First-principles data

With DFT (r2SCAN), we obtain for a (100) slab of D022 vanadium trialuminide (I4/mmm, no. 139) (3.7 Å film) a work function of 4.46 eV. Calculations on a (001) slab of CV2 (Pbcn, no. 60) (7.5 Å film) with DFT (r2SCAN) yield a work function of 3.32 eV. Calculations on a (100) slab of YbAu2Si2 (I4/mmm, no. 139) (6.4 Å film) with DFT (PBEsol) yield a work function of 4.45 eV. With DFT (PBEsol), we obtain for the Y_{i} (q = 0) defect in YScCSe (P63mc, no. 186) (32-atom cell, from the pure elements) a formation energy of 4.67 eV.